compound	symmetry	theory	renormalised energy gap at room temperature based on r2SCAN phonons [eV]
GaAlO3	R3c	HSE06's gap, shifted by Allen-Heine-Cardona theory (r2SCAN) and a learned potential's expansion (of a structure that only it relaxed)	5.13